HSE06 on r2SCAN geometries gives an In atom (neighbours O at 2.09, 2.11, 2.17, 2.19 and 2.24 Å; nearest metal Ga at 2.93 Å; 2.75 Å from the defect) at interstitial H (charge 0; as H on metal; nearest metals Zn at 1.7 Å, Ga at 2.4 Å, In at 2.7 Å, Zn at 2.8 Å and Ga at 2.9 Å) in amorphous InGaZnO4 (remark: a learned potential made the glass; the structure isn't a minimum in HSE06; this form is never the stable one in HSE06) a Ns↑ − Ns↓ in the atom's PAW sphere of -0.002 electrons, a p contribution to the atom's net spin in its projector augmented-wave (PAW) sphere of -0.002 electrons and a d-orbital spin population in the atom's PAW sphere of -0.001 electrons.
ωB97M-V/SMD//B3LYP-D4 gives the second transition state in the aqueous cleavage of the Si-O bond of Si(OH)2-O in the ring Si(OH)2O(SiH2O)3 (a cluster model of SiO2) by F⁻ (3 further explicit waters, etchant at 1 mol/L, associative path; at this point: Si-O breaks) a Si-O Wiberg bond order (bond to the leaving group) of 0.21, an intrinsic atomic orbital (IAO) charge on the Si center of 1.94 e and an IAO charge q(O) of the leaving atom of -1.03 e.
optB88-vdW//rev-vdW-DF2 gives layer of B adatoms on the (111) surface of Ni (cell cross-section 0.85 nm^2) (remark: not checked against measurements) an average formation energy per adsorbate with respect to BH3 and H2 gases, 1.2 adsorbates/nm² of -0.95 eV and an average formation energy per adsorbate with respect to BH3 and H2 gases, 23.6 adsorbates/nm² of -0.95 eV.
optB88-vdW//r2SCAN+rVV10 gives the reaction Ru(dmbd)(CO)3 → Ru(dmbd)(CO)2* + CO (Ru(dmbd)(CO)3 = tricarbonyl(2,3-dimethylbutadiene)ruthenium) at a full inhibitor layer of acetylacetone (enol) (bound by Hacac + NH2* → C5H7O2* + NH3; 3.4 per nm²), less one molecule per cell, on a-Si3N4 surface bearing 4.3 NH2 groups and 4.3 NH groups per nm² (simulation cell cross-section 1.16 nm²) (remark: not checked against measurements; a higher saddle may lie on the way; a spectator ligand has slipped on or left its metal; from a constrained structure, not a true saddle; its edge-sharing tetrahedra may be unusually reactive; one patch of a glass that a learned potential made; the constraint may raise the top; the slab has a lower form; the true top may be higher) a saddle-point energy relative to the isolated reactants of 2.70 eV, a surface reaction barrier starting from the adsorbed state of 3.78 eV and an increase in TS energy caused by the inhibitor, relative to the uninhibited surface, each at its best site of 1.94 eV.
DD-r2SCAN gives Au in an interstitial position in α-Al2O3 in R-3c (net magnetization 0 μB (q = +5), 1 μB (q = +4)) (remark: the same atoms are lower as another defect; one charge is never the lowest (negative U); an unsure charge correction; such values missed their lab check) a Franck–Condon relaxation energy in charge state +5 after a vertical transition from charge state +4 of 1.58 eV, a Huang–Rhys S of the final charge state +5 after a vertical transition at the geometry of charge state +4 of 21, an effective phonon energy ħΩ in charge state +5, along the +5/+4 configuration coordinate of 69 meV, a Franck–Condon relaxation energy in charge state +4 after a vertical transition from charge state +5 of 1.71 eV, a Huang–Rhys S of the final charge state +4 after a vertical transition at the geometry of charge state +5 of 25 and an effective phonon energy ħΩ in charge state +4, along the +5/+4 configuration coordinate of 63 meV.
ωB97M-V/SMD//B3LYP-D4 gives the aqueous cleavage of the In-O bond of In(OH)2(H2O)-OIn(OH)2(H2O) (a cluster model of In2O3) by oxalic acid (plus 3 explicit H2O, etchant conc. 1 M, route beginning with attachment of the incoming group to the metal) (remark: this method missed its lab check; no saddle was found, so a constrained structure stands in for it; includes the metal's uptake of water; the metal may hold too few waters; forms with a further bridge, which can be much lower, were left out) a free energy of the third transition state (In-O bond breaking) with respect to the isolated reactants at 25 °C of -88.9 kJ mol⁻¹.
scalar-relativistic PBE0 predicts that a pair of neutral As and Pb atoms in vacuum (lowest potential curve found, separated-atom asymptote set to zero) (remark: not checked against measurements; lacks spin-orbit coupling, which matters here) has a pair interaction energy at an interatomic distance of 1.8 Å of 4.433 eV, a pair interaction energy at an interatomic distance of 2 Å of -0.018 eV and a pair interaction energy at an interatomic distance of 2.2 Å of -1.687 eV.
r2SCAN+rVV10 predicts that one Ta atom on suspended single-layer h-BN with a 21.8° tilt GB made of 5-7 rings, N-N bonded (adsorption site on approach from below) (remark: this method missed its lab check) has an out-of-plane position relative to the sheet center plane of -2.00 angstrom.
r2SCAN+rVV10 gives an unsupported (10-10) nanosheet of 3 cation layers taken from the wurtzite polymorph of ZnO (P6_3mc) (without adsorbed species) (remark: not checked against measurements) a surface energy γ (mean of both faces) of 1.27 J m-2, a total energy with respect to the bulk wurtzite structure (space group P63mc) of 445.8 meV per cation and an abs(E_vac(top face) − E_vac(bottom face)) of 0.01 eV.
HSE06-D3//r2SCAN+rVV10 gives SbBr3 adsorbed on α-cristobalite SiO2(101) with 4.9 × 10¹⁴ single silanols per cm² (molecularly adsorbed at 0.61 per nm²) (remark: the same calculation in r2SCAN+rVV10 missed its lab check) a ΔE_ads (negative means binding) of -0.89 eV.
B2GP-PLYP-D3(BJ)//ωB97X-D3(BJ) gives the H-loss channel forming HOPHO2⁻ in DEA to gaseous H3PO3 (parent molecule: phosphonic acid) (remark: not checked against measurements) a thermochemical threshold Eth(0 K) of 0.60 eV.
r2SCAN+rVV10 gives Mo(100) + 10.1 N/nm² (adsorbed on the bare surface) (0.79 nm^2 surface supercell) (remark: a rebuilt layer, which a real surface needn't reach; r2SCAN+rVV10's magnetism here may be an artefact) a mean net atomic charge (Bader) of added N with 5 Mo neighbours of -1.46 e and a mean bonded N-Mo interatomic distance, added N attached to 5 Mo of 2.203 angstrom.
B2GP-PLYP-D3(BJ)//ωB97X-D3(BJ) predicts that the gas-phase ion-pair formation e⁻ + CuCl(SMe2) → Cu(SMe2)⁺ + Cl⁻ + e⁻ (remark: not checked against measurements) has a thermochemical threshold Eth(0 K) of 7.08 eV.
r2SCAN-D4//ωB97X-D3(BJ) predicts that the reaction Rh(OH)3(g) → Rh(OH)2(g) + OH(g) (remark: not checked against measurements) has a BDE at 0 K of 3.08 eV.
DFT (r2SCAN) predicts that a free-standing (100) slab, 0.64 nm thick, of TiN in Fm-3m (3 atomic planes, ordered array of 5.6 F adatoms per nm² on the upper surface) has a Fermi-level DOS normalized per conductor atom of 0.337 states/(eV atom).
LAK + Boltzmann transport with a constant relaxation time predicts that Li9Al4 in C2/m (r²SCAN geometry, b < c < a setting) (remark: the same calculation in r2SCAN missed its lab check on Hall coefficients for a constant mean free path; a component's sign depends on the scattering that is assumed) has a low-field ordinary Hall constant at 295 K, averaged over field directions (positive if hole-like) of -0.323 ×10⁻¹⁰ m³/C.
DFT (PBEsol) predicts that the band of the Si-H stretch of SiH bonded to two Si (one mode per cell) at the reacting site after the step Cl* + H* → HCl(g) (with both atoms from the first of two neighbouring top atoms that aren't dimerised (SiH-Cl and SiH-H); each site atom also has an outer H) on Si(001)-(2×1) slab with the remaining surface sites passivated by hydrogen (supercell cross-section 2.4 nm²) (remark: not checked against measurements; the product may have lower forms; rough, from few k-points) has an absolute IR intensity A per cell (E ∥ surface, both directions summed) of 8.8 km/mol.
r2SCAN + Boltzmann transport with a constant mean free path gives LaTe3 in Cmcm (r2SCAN structure, axes a < c < b) (remark: this method missed its lab check; without dispersion, so weakly bound layers or chains may lie too far apart; may not be converged; so anisotropic that a polycrystal's value can lie far from the mean; numerically unsure, as it hardly conducts in one direction) an apparent carrier density 1/(e·abs(⟨RH⟩)) at 295 K of 1.65 ×10²² cm⁻³.
r2SCAN + T-matrix and Boltzmann transport predicts that a P-on-Ge substitution in rutile GeO2 in P42/mnm (defects of charge +1, no scattering by free electrons or holes, mean over crystal directions) (remark: this method missed its lab check on dopants that give free carriers; the defect's scattering is probably a little low) has a κL at 300 K with 1 × 10¹⁷ defects/cm³ of 53.5 W/mK, a κL at 300 K with 1 × 10¹⁸ defects/cm³ of 53.4 W/mK, a 300 K lattice thermal conductivity at a defect density of 1E19 cm-3 of 52.7 W/mK, a κL at 300 K with 1 × 10²⁰ defects/cm³ of 47.0 W/mK and a κ_lat(300 K) at a defect concentration of 1×10²¹ cm⁻³ of 28.7 W/mK.
rev-vdW-DF2 predicts that the decomposition of adsorbed SiI2OC(CH3)(CHC(CH3)(O)) to adsorbed SiIOC(CH3)(CHC(CH3)(O)) and an adsorbed iodine atom on the silicon-terminated (011) surface of PtSi (indexed with b < a < c) (remark: not checked against measurements) has a ΔE_rxn (species adsorbed separately) of -0.39 eV.
RPBE//rev-vdW-DF2 gives the reaction AlH2I* → AlH2* + I* on Al/Rh-terminated RhAl(110) (remark: this method puts whole depositions too far uphill; a bond is so stretched that an adsorbate may be little more than its pieces) a ΔE_rxn (species adsorbed separately) of 0.05 eV.
DFT (r2SCAN) predicts that Si vacancy in YSi in Cmcm (remark: not checked against measurements; a lower path may exist; uses lower magnetic states in which it wasn't relaxed) has a migration volume ΔVm along [010] of 20.4 Å³, a harmonic transition state theory (hTST) attempt frequency for jumps along b of 22 THz and an unstable-mode frequency (magnitude) at the saddle point for diffusion along the b axis of 1.4 THz.
rev-vdW-DF2 gives adsorbed SiF + adsorbed H → adsorbed HF + adsorbed Si over Ir(211) (remark: this method missed its lab check) an activation energy relative to the separately adsorbed reactants of 2.15 eV.
HSE06 on r2SCAN geometries gives substitutional O on the C site at the Si core of the basal 90° Shockley partial dislocation in SiC in P63mc (4H polytype, Burgers vector 1/3⟨1-100⟩, line along ⟨11-20⟩, glide plane (0001), core structure: glide set, with the double-period reconstruction, one defect per 12.3 Å of line) (remark: the same calculation in r2SCAN missed its lab check in Si) a binding energy to the dislocation (positive = attractive) at a Fermi level 0.6 eV above the VBM of 0.84 eV and a binding energy to the dislocation (positive = attractive) at a Fermi level 2.91 eV above the VBM of 2.17 eV.
HSE06 on r2SCAN+rVV10 geometries gives a freestanding ZrO2 membrane with (100) faces and 6 cation layers, derived from the monoclinic P21/c polymorph (28 Å² surface cell, each side modified by 1 × (−3 O, +2 N)) (remark: this method missed its lab check; the k-mesh can miss a band edge) an ionisation potential from the bulk valence band maximum averaged over the two faces of 6.51 eV.
HSE06 ΔSCF on r2SCAN+rVV10 geometries gives a surface O atom (bonded to 3 Hf, and to Si of the adsorbate; 0.9 Å below the adsorbate-free surface's top heavy atom) beside reacted Si2Cl6 (split into Cl5Si2 (on Hf and O) and Cl (on Hf)) on hydroxylated m-HfO2(-111) slab with 2.3 singly coordinated and 2.3 bridge-bonded OH groups per nm² of surface (adsorbed at an areal density of 0.76/nm²) (remark: its lab check passed, but had no case like this; other products may be lower) a BE(O 1s) relative to E_vac of the surface prior to adsorption (single-line experimental calibration) of 535.98 eV and an O 1s chemical shift referenced to the substrate's own O 1s line of 0.78 eV.
PBE0-D3(BJ)//ωB97X-D3(BJ) predicts that the gas-phase dissociative ionization e⁻ + SiH2(thf) → SiH(thf) + H⁺ + 2 e⁻ (thf: tetrahydrofuran) (remark: not checked against measurements) has a thermochemical threshold Eth(0 K) of 16.78 eV.
LAK on r2SCAN geometries predicts that an In atom (bonded to 5 O; 3.53 Å from the defect) at interstitial H (charge -1; as a hydroxyl; nearest metals In at 2.6 Å, In at 2.6 Å, Zn at 2.7 Å, In at 2.8 Å and In at 2.8 Å) in amorphous In-Ga-Zn-O (In:Ga:Zn = 4:1:1) (remark: such values missed their lab check, which had only other elements; a learned potential made the glass; metals trap two of the electrons, and in HSE06 such forms are almost never as stable as charge +1) has a ¹¹⁵In quadrupole coupling C_Q (eQV_zz/h) of 161 MHz.
DFT (r2SCAN) gives a Ga atom (bonded to 4 O; to 5 O without the defect; 3.10 Å from the defect) at interstitial H (charge -1; as a hydroxyl; nearest metals Ga at 2.0 Å, Ga at 2.5 Å, Ga at 2.5 Å, Ga at 3.1 Å and Ga at 3.7 Å) in amorphous Ga2O3 (a-Ga2O3) (remark: such values missed their lab check; a learned potential made the glass; metals trap two of the electrons, and in HSE06 such forms are almost never as stable as charge +1) a ⁷¹Ga quadrupole coupling constant (C_Q) of 21.2 MHz and a quadrupolar asymmetry parameter ηQ of 0.25.
r2SCAN+rVV10//rev-vdW-DF2 predicts that the reaction TiCpCl3* + Si* → TiCpCl2* + SiCl* on Si-terminated C49-TiSi2(021) (axes a < c < b) (remark: this method puts whole depositions too far uphill; the surface itself rearranges) has a ΔE_rxn (species adsorbed separately) of -1.63 eV.
DFT (r2SCAN) gives an O atom (bonded to 1 In and 2 Zn; 3.04 Å from the defect) at an O vacancy (charge +2; the missing O was bonded to 1 Ga and 3 Zn; nearest metals Zn at 2.2 Å, Zn at 2.4 Å, Ga at 2.7 Å, Zn at 2.9 Å and In at 3.5 Å) in amorphous In-Ga-Zn-O (In:Ga:Zn = 1:2:1) (remark: such values missed their lab check; a learned potential made the glass) a ¹⁷O QCC (C_Q) of 4.30 MHz and a quadrupolar asymmetry parameter ηQ of 0.19.
G0W0@r2SCAN + r2SCAN relaxation energies gives Si in an interstitial position in HfZrO4 in P21 (atomically ordered alloy) (remark: a lower state may be missing; the host's gap may be too narrow; not converged with the cell's size; not checked against measurements) a transition level ε(2+/0) measured from the VBM of 4.42 eV and a transition level ε(0/2-) measured from the VBM of 4.97 eV.